Computed values

Task: estimate the HSE06 result for a freestanding sheet of SiSb₂Te₄ (R-3m) (1 layer).
Answer: calculated band gap Eg 0.89 eV

Q: What does HSE06 give for the (100) facet of tungsten chromium boride (W₃CrB₄) (Imm2) (7.7 Å film)?
A: The calculated band gap Eg is 0.00 eV.